Simulation summary

## bilayer of a-SiO2 on top of a-InGaZnO4, O atom (bonded to 2 Zn at 1.98 to 2.00 Å and 2 In at 2.19 Å; 2.7 Å from the defect's centre; 6.4 Å into the amorphous InGaZnO4 from the interface) at interstitial O (charge -2; 4.4 Å into the amorphous InGaZnO4 from the interface) in a stack
PBEsol ΔSCF on HSE06 geometries results
remark: atoms' shifts narrowly missed their lab check; one small model of the interface; atoms move off their sites; not converged with the cell's size
core-level O 1s binding-energy shift (relative to the mean line inside the amorphous InGaZnO4 without the defect): -0.93 eV
initial-state part of the O 1s shift (relative to the mean line inside the amorphous InGaZnO4 without the defect): -0.91 eV

## monoclinic zirconia (P21/c), H interstitial adjacent to a C dopant on an O site, charge +3, on the O site with 3 Zr at 2.05 to 2.16 Å, atom: O with 1 C at 1.46 Å and 3 Zr at 2.17 to 2.30 Å, 1.5 Å from the defect
r2SCAN ΔSCF results
remark: such values missed their lab check
core-level O 1s binding-energy shift (relative to the same site in the perfect crystal): 2.42 eV
core-level O 1s binding-energy shift (relative to the mean over O's sites in the perfect crystal): 2.20 eV
initial-state part of the O 1s shift (relative to the same site in the perfect crystal): 2.14 eV
final-state (screening) part of the O 1s shift (relative to the same site in the perfect crystal): 0.28 eV